First-principles data

| crystal | space group | system | functional | remark | result |
|---|---|---|---|---|---|
| Cu3Sn | Pmmn | +0.8% (001) biaxial strain | DFT-PBE | - | DOS near EF (about ±0.2 eV) 0.274 states/eV per atom; E_strain 0.527 meV atom⁻¹; average in-plane stress (tensile positive) 0.681 GPa |
| C5Nb2Ta3 | C2/m | +2% (001) biaxial strain | DFT-PBEsol | - | calculated energy gap 0.00 eV |
| Bi2SbScSe2Te4 | - | 2D form, biaxial in-plane strain ε = +6% | DFT-PBE | - | average nearest-neighbour interatomic distance 2.940 Å; height difference Δz between the highest and lowest atoms 6.780 Å; minimum distance from Sb to its nearest neighbors 2.928 Å; longest Sb–neighbour distance in the first coordination sphere 3.430 Å |
| CrMoN3Nb | Imm2 | - | SevenNet-0 (machine-learned potential) | - | bulk modulus B 258 GPa |
| CGe2Si2Sn | P3m1 | +2% (0001) biaxial strain | r2SCAN+SOC | - | E_strain 10.55 meV atom⁻¹; average in-plane stress (tensile positive) 4.183 GPa |
| InGa3AlSbAs4 | Cm | - | MACE-MPA-0 (machine-learned potential) | without LO-TO splitting | top zone-centre optical mode 324 cm⁻¹ |
| AlB2-type B2V | - | (0001) biaxial strain, ε∥ = -3%, ε⊥ = 0 | BLYP | - | DOS near EF (about ±0.2 eV) 0.460 states/eV per atom; Fermi velocity averaged over the Fermi surface 4.551 10⁵ m/s; E_strain 35.55 meV atom⁻¹; average in-plane stress (tensile positive) -24.93 GPa |
| GeSi6Sn | P-42m | +0.75% uniaxial strain parallel to [110] | PET-OMat-S (machine-learned potential) | - | volume 22.5 A^3/atom |
| Ag2BiS3 | P21/c | - | DFT-PBE | doubtful: it includes the strain energy of another functional's geometry | ΔEf -0.13 eV/atom |
| SSeZn2 | P-4m2 | +1.5% (110) biaxial strain | PET-OMat-S (machine-learned potential) | - | volume 22.2 A^3/atom |
| OPb | - | 2D form | DFT-HSE06 | - | E_vac − E_CBM 1.78 eV |
| BaF8PbSn2 | - | 2D form, biaxial in-plane strain ε = +3% | DFT-HSE06 | - | calculated direct band gap 5.484 eV |